DFT results

Q: What does r2SCAN give for a Mn substitutional in diamond cubic elemental silicon (net spin moment: 4 μB for charge -1, 5 μB for charge -2) (remark: one charge would lose its carrier to a band; from an extrapolated curve; such barriers missed their lab check, and real ones can be far lower)?
A: The height of the crossing point above the initial-state minimum in the configuration coordinate diagram, electron capture at q = -1 is 0.13 eV.

Task: estimate the HSE06 result for the Zr vacancy in baddeleyite (zirconium oxide) (total spin moment of 1 μB in the -1 charge state and 0 μB in the -2 charge state, with a metastable structure in the -1 charge state) (remark: one charge is never the lowest (negative U); the host also self-traps holes; from an extrapolated curve; such barriers missed their lab check, and real ones can be far lower).
Answer: ΔEb for hole capture, q = -2 (classical, from potential energy curves along the configuration coordinate) 0.07 eV